Ta0.8Mg0.2O2.2/Si by dielectric-dependent PBE0 (remark: a learned potential made the glass; this method failed its lab check) => theoretical forbidden gap width of the dielectric 5.911 eV
Zr0.9Sr0.1O1.9/4H-SiC by dielectric-dependent PBE0 (remark: a learned potential made the glass) => theoretical forbidden gap width of the dielectric 5.573 eV
MgN0.26O0.61/InGaAs2 by dielectric-dependent PBE0 (remark: a learned potential made the glass; this method failed its lab check) => theoretical forbidden gap width of the dielectric 3.254 eV
Ga0.6Ti0.4O1.46N0.16/4H-SiC by dielectric-dependent PBE0 (remark: a learned potential made the glass) => theoretical forbidden gap width of the dielectric 4.847 eV
amorphous Al0.6Y0.4O1.5 on Si by dielectric-dependent PBE0 (remark: a learned potential made the glass; this method failed its lab check) => theoretical forbidden gap width of the dielectric 6.635 eV
Zr0.4Hf0.6O2/GaN by dielectric-dependent PBE0 (remark: a learned potential made the glass) => theoretical forbidden gap width of the dielectric 5.797 eV
Hf0.6Sc0.4O1.8/1L-WSe2 by dielectric-dependent PBE0 (remark: a learned potential made the glass; this method failed its lab check) => theoretical forbidden gap width of the dielectric 6.074 eV
Ga0.6Ta0.4O1.63N0.18/4H-SiC by dielectric-dependent PBE0 (remark: a learned potential made the glass) => theoretical forbidden gap width of the dielectric 5.250 eV
Ti0.8Al0.2O1.9/3C-SiC by dielectric-dependent PBE0 (remark: a learned potential made the glass; this method failed its lab check) => theoretical forbidden gap width of the dielectric 4.719 eV
amorphous Si0.8Be0.2O1.8 on GaN by dielectric-dependent PBE0 (remark: a learned potential made the glass) => theoretical forbidden gap width of the dielectric 9.293 eV
Si0.6Al0.4O1.8/1L-MoSe2 by dielectric-dependent PBE0 (remark: a learned potential made the glass; this method failed its lab check) => theoretical forbidden gap width of the dielectric 8.708 eV
Ti0.4Hf0.6O2/1L-MoSe2 by dielectric-dependent PBE0 (remark: a learned potential made the glass; this method failed its lab check) => theoretical forbidden gap width of the dielectric 5.332 eV
Ta0.9Be0.1O2.35/1L-MoS2 by dielectric-dependent PBE0 (remark: a learned potential made the glass; this method failed its lab check) => theoretical forbidden gap width of the dielectric 5.465 eV
amorphous Ge0.7Al0.3O1.85 on GaN by dielectric-dependent PBE0 (remark: a learned potential made the glass) => theoretical forbidden gap width of the dielectric 6.758 eV
Zr0.3Si0.7O2/Ge by dielectric-dependent PBE0 (remark: a learned potential made the glass; this method failed its lab check) => theoretical forbidden gap width of the dielectric 8.191 eV
amorphous Ti0.8Mg0.2O1.8 on 4H-SiC by dielectric-dependent PBE0 (remark: a learned potential made the glass) => theoretical forbidden gap width of the dielectric 4.950 eV
Ti0.6Be0.4O1.6/1L-WS2 by dielectric-dependent PBE0 (remark: a learned potential made the glass; this method failed its lab check) => theoretical forbidden gap width of the dielectric 5.052 eV
amorphous Nb0.7Y0.3O2.2 on InGaAs2 by dielectric-dependent PBE0 (remark: a learned potential made the glass; this method failed its lab check) => theoretical forbidden gap width of the dielectric 5.370 eV
Al2Hf2O7/4H-SiC by dielectric-dependent PBE0 (remark: a learned potential made the glass) => theoretical forbidden gap width of the dielectric 6.642 eV
Ge2Sm2O7/GaN by dielectric-dependent PBE0 (remark: a learned potential made the glass; 4f levels left out) => theoretical forbidden gap width of the dielectric 5.785 eV
P0.7Ga0.3O2.2/GaN by dielectric-dependent PBE0 (remark: a learned potential made the glass) => theoretical forbidden gap width of the dielectric 8.463 eV
Al0.6B0.4O1.09N0.27/4H-SiC by dielectric-dependent PBE0 (remark: a learned potential made the glass) => theoretical forbidden gap width of the dielectric 7.019 eV
NdTaO4/GaN by dielectric-dependent PBE0 (remark: a learned potential made the glass; 4f levels left out) => theoretical forbidden gap width of the dielectric 5.914 eV
Sc2O3/1L-WS2 by dielectric-dependent PBE0 (remark: a learned potential made the glass; this method failed its lab check) => theoretical forbidden gap width of the dielectric 5.777 eV